Within r2SCAN+rVV10, a shorted capacitor of polar (Pca21) Hf0.5Zr0.5O2 (001) between Zr(0001) electrodes (8 cation planes thick, ordered alloy, hcp Zr strained to fit the film, abrupt single-domain model, polarization counted from cubic fluorite, at the interface that the polarization points away from) (remark: not checked against measurements; the electrode is strained by up to 6.6%; an electrode reconstructed) is found to have an areal density of Zr(film)–Zr(electrode) contacts of 13.9 per nm², a minimum separation between Zr atoms of the film and Zr atoms of the electrode of 3.08 Å and an average Zr(film)–Zr(electrode) contact distance of 3.43 Å.